1. bare W(110) versus amorphous Si3N4 with 4.3 NH2 and 4.3 NH per nm², initial uptake of bis(ethylbenzene)molybdenum after the inhibitor butanal (100 Pa; a full layer wherever it stays), precursor gas at 10 Pa: transition-state theory on rev-vdW-DF2//r²SCAN+rVV10 (no better than guessing on published processes) (remark: this method missed its lab check on sticking probabilities; first steps on ideal surfaces, not a film's selectivity; one patch of a glass that a learned potential made; the slab has a lower form; this approach missed its lab check on selectivity; uptake on Si3N4 is rough; uptake on W(110) may be too high) base-10 logarithm of the uptake rate on W(110) relative to Si3N4 at 150 °C -2.8, base-10 logarithm of the uptake rate on W(110) relative to Si3N4 at 250 °C -2.3, base-10 logarithm of the uptake rate on W(110) relative to Si3N4 at 350 °C -1.9